Computed values

## WSiO4 in I41md, on the lattice of RuWO4
r2SCAN results
average nearest-neighbour interatomic distance: 1.813 Å
average Si-site bond length (6 nearest neighbors): 1.906 Å

## InCdSbSe in R3m, #160, using the CdGaSbSe cell parameters
HSE06 results
average nearest-neighbour interatomic distance: 2.623 Å
average In-site bond length (4 nearest neighbors): 2.662 Å